Calculated properties

Task: estimate the rVV10 result for C10H5ClO3 (space group #2) (at 4 GPa) (remark: doubtful).
Answer: harmonic average of the effective mass of holes over crystal directions 6.536 m₀

Task: estimate the r2SCAN+rVV10 result for Al5GaInP7 (space group #160) ((0001) in-plane biaxial strain of +2%).
Answer: harmonic average of the effective mass of holes over crystal directions 0.412 m₀

Q: What does DFT (PBEsol) give for YSc2Al2N5 (space group C2/m) (+0.5% biaxial strain in the (001) plane)?
A: The harmonic average of the effective mass of holes over crystal directions is 0.462 m₀, the E_strain is 0.726 meV atom⁻¹ and the mean in-plane normal stress in the tension-positive convention is 2.338 GPa.

Task: estimate the r2SCAN meta-GGA result for Ga2SiGeO6 (space group #157) (at 12 GPa).
Answer: harmonic average of the effective mass of holes over crystal directions 0.947 m₀